Compound  Symmetry  System  Method  Remark  Result
tetragonal NdBi2O4Br  P4/mmm  Pb_Bi defect, 1-in-8 replacement  PBEsol  -  lattice parameter along the a axis 3.910 Å; c-axis lattice parameter 9.134 Å; mean distance between the dopant and its 4 nearest neighbours 2.405 Å; relative change in volume per atom 0.091 %
rhombohedral TeSO6  R-3  Nb_Te defect, 1-in-4 replacement  rev-vdW-DF2  -  net μ_spin per cell 0.992 μ_B; largest single-site spin moment (m_max) 0.056 μ_B
Cd3Zn3S5Se  P3m1  -  mBJ  -  calculated maximum gap around the Fermi energy 1.985 eV; calculated highest occupied to lowest unoccupied eigenvalue gap 1.985 eV
trigonal InAuCuSb  P3m1  (11-20) face, d_slab = 4.3 Å  PBEsol  doubtful: it includes the strain energy of another functional's geometry  surface energy per unit area 0.96 J/m²
orthorhombic PtNiGeSi  Pmn2_1  -  SevenNet-0 (machine-learned potential)  -  arithmetic mean of the Voigt and Reuss shear moduli 26.73 GPa; E_Hill 75.41 GPa
monoclinic ZnPS3  C2/m  ultrathin sheet, number of layers: 3  PBE+D3(BJ)  -  direction-averaged hole mass m_h (harmonic mean) 0.466 m_e
tungsten (W)  -  film with its surfaces parallel to the (111) planes, around 7 angstroms thick, outermost tungsten swapped out for niobium  LDA  -  work function φ 3.71 eV
rhombohedral ordered Ga0.5Al0.5As0.75Sb0.25  R3m  neutral V_As defect (site 3 of 3), relative to the pure elements, supercell of 32 atoms  r2SCAN  doubtful: it includes the strain energy of another functional's geometry  E_form 3.63 eV